DFT results

Crystal; Space group; Method; Remark; Density of states within about 0.2 eV of the Fermi level [states/eV per atom]
BaCaNb2O6; #123; optB88-vdW; doubtful; 0.251